{"formula": "CaMgGe2", "sg": "Pnma", "xc": "r2SCAN meta-GGA", "plasma frequency ω_p [eV]": 3.13, "root-mean-square Fermi velocity [×10⁵ m/s]": 4.22, "figure of merit ρ_0λ [×10⁻¹⁶ Ω m²]": 22.9, "minimum plasma energy ħω_p [eV]": 1.87, "largest principal plasma frequency [eV]": 4.10, "ρλ product along the best axis [×10⁻¹⁶ Ω m²]": 13.8}
{"formula": "Zr6RuN", "sg": "P-1", "xc": "r2SCAN meta-GGA", "plasma frequency ω_p [eV]": 2.68, "root-mean-square Fermi velocity [×10⁵ m/s]": 3.12, "figure of merit ρ_0λ [×10⁻¹⁶ Ω m²]": 22.9, "minimum plasma energy ħω_p [eV]": 2.43, "largest principal plasma frequency [eV]": 3.06, "ρλ product along the best axis [×10⁻¹⁶ Ω m²]": 18.0}
{"formula": "LaInAl", "sg": "Immm", "xc": "r2SCAN meta-GGA", "plasma frequency ω_p [eV]": 3.47, "root-mean-square Fermi velocity [×10⁵ m/s]": 5.09, "figure of merit ρ_0λ [×10⁻¹⁶ Ω m²]": 22.0, "minimum plasma energy ħω_p [eV]": 2.69, "largest principal plasma frequency [eV]": 3.90, "ρλ product along the best axis [×10⁻¹⁶ Ω m²]": 18.8}
{"formula": "Sn3Se3S", "sg": "Cmcm", "xc": "r2SCAN+rVV10", "plasma frequency ω_p [eV]": 3.35, "root-mean-square Fermi velocity [×10⁵ m/s]": 5.25, "figure of merit ρ_0λ [×10⁻¹⁶ Ω m²]": 25.1, "minimum plasma energy ħω_p [eV]": 2.79, "largest principal plasma frequency [eV]": 4.21, "ρλ product along the best axis [×10⁻¹⁶ Ω m²]": 17.1}
{"formula": "Sr3Ga4Ge4", "sg": "C2/m", "xc": "r2SCAN meta-GGA", "plasma frequency ω_p [eV]": 3.13, "root-mean-square Fermi velocity [×10⁵ m/s]": 6.04, "figure of merit ρ_0λ [×10⁻¹⁶ Ω m²]": 33.4, "minimum plasma energy ħω_p [eV]": 2.18, "largest principal plasma frequency [eV]": 3.93, "ρλ product along the best axis [×10⁻¹⁶ Ω m²]": 25.8}
{"formula": "La8SnBi4Te3", "sg": "R-3m", "xc": "r2SCAN+rVV10", "plasma frequency ω_p [eV]": 2.80, "root-mean-square Fermi velocity [×10⁵ m/s]": 5.79, "figure of merit ρ_0λ [×10⁻¹⁶ Ω m²]": 36.4, "minimum plasma energy ħω_p [eV]": 2.79, "largest principal plasma frequency [eV]": 2.80, "ρλ product along the best axis [×10⁻¹⁶ Ω m²]": 36.4}
{"formula": "MnNi5", "sg": "Cm", "xc": "r2SCAN meta-GGA", "plasma frequency ω_p [eV]": 5.73, "root-mean-square Fermi velocity [×10⁵ m/s]": 3.82, "figure of merit ρ_0λ [×10⁻¹⁶ Ω m²]": 8.00, "minimum plasma energy ħω_p [eV]": 5.08, "largest principal plasma frequency [eV]": 6.53, "ρλ product along the best axis [×10⁻¹⁶ Ω m²]": 5.40}
{"formula": "HfMn2Pt8", "sg": "C2/m", "xc": "r2SCAN meta-GGA", "plasma frequency ω_p [eV]": 2.28, "root-mean-square Fermi velocity [×10⁵ m/s]": 2.28, "figure of merit ρ_0λ [×10⁻¹⁶ Ω m²]": 24.6, "minimum plasma energy ħω_p [eV]": 2.13, "largest principal plasma frequency [eV]": 2.48, "ρλ product along the best axis [×10⁻¹⁶ Ω m²]": 21.3}
{"formula": "SrZrPt2", "sg": "P4/mmm", "xc": "r2SCAN meta-GGA", "plasma frequency ω_p [eV]": 4.55, "root-mean-square Fermi velocity [×10⁵ m/s]": 5.80, "figure of merit ρ_0λ [×10⁻¹⁶ Ω m²]": 14.9, "minimum plasma energy ħω_p [eV]": 3.62, "largest principal plasma frequency [eV]": 4.95, "ρλ product along the best axis [×10⁻¹⁶ Ω m²]": 13.6}
{"formula": "BaPd", "sg": "Cmcm", "xc": "r2SCAN meta-GGA", "plasma frequency ω_p [eV]": 1.53, "root-mean-square Fermi velocity [×10⁵ m/s]": 4.45, "figure of merit ρ_0λ [×10⁻¹⁶ Ω m²]": 99.8, "minimum plasma energy ħω_p [eV]": 1.28, "largest principal plasma frequency [eV]": 1.85, "ρλ product along the best axis [×10⁻¹⁶ Ω m²]": 68.4}
{"formula": "InNbS2", "sg": "P-6m2", "xc": "r2SCAN meta-GGA", "plasma frequency ω_p [eV]": 3.13, "root-mean-square Fermi velocity [×10⁵ m/s]": 4.44, "figure of merit ρ_0λ [×10⁻¹⁶ Ω m²]": 25.9, "minimum plasma energy ħω_p [eV]": 2.57, "largest principal plasma frequency [eV]": 3.38, "ρλ product along the best axis [×10⁻¹⁶ Ω m²]": 22.4}
{"formula": "Zr2Rh3Au", "sg": "P-3m1", "xc": "r2SCAN meta-GGA", "plasma frequency ω_p [eV]": 3.01, "root-mean-square Fermi velocity [×10⁵ m/s]": 4.12, "figure of merit ρ_0λ [×10⁻¹⁶ Ω m²]": 24.8, "minimum plasma energy ħω_p [eV]": 2.84, "largest principal plasma frequency [eV]": 3.09, "ρλ product along the best axis [×10⁻¹⁶ Ω m²]": 24.7}